AgScTiSe4 (Imma, #74) by r²SCAN+rVV10 → density ρ 5.22 g/cm^3, energy relative to competing phases 33 meV/atom, cohesive energy 4.56 eV atom⁻¹, total density of states (TDOS) at E$_{F}$ 0.02 per eV per atom